1. single CO$_2$ molecule + free-standing monolayer h-BN with an 16-atom, four-ring pyrene-shaped pore and 10 rim atoms each terminated by one H, the relaxed defect's two sides differ, and one is called the upper, in its physisorption well on the upper side: r2SCAN+rVV10 longest intramolecular C-O bond length 1.172 Å, displacement of the most displaced sheet atom 0.19 Å, total spin moment M$_s$ 0.00 μ_B